{"compound": "H2 adsorbed on bare W(110)", "system": "coverage 0.88 per nm², intact", "method": "r2SCAN+rVV10", "remark": "partly dissociated, with a bond stretched by over 18%; at best metastable, as a reacted form is lower in r2SCAN+rVV10", "shortest adsorbate–surface H–W distance [Å]": 1.86, "largest change in H–H bond distance upon adsorption [Å]": 0.155}
{"compound": "orthorhombic nickel monosilicide (NiSi)", "space_group": "Pnma, #62", "system": "Ni randomly substituted for Si, c = 6.2/100 per lattice site, or 12% relative to Si sites only", "method": "r2SCAN on PBEsol geometries", "remark": "many defects may have changed form on relaxing; a cell changed shape, which a film might not allow; not fully relaxed", "approximate Ni share of the projected DOS at the Fermi level [%]": 89, "approximate Si share of the projected DOS at the Fermi level [%]": 11}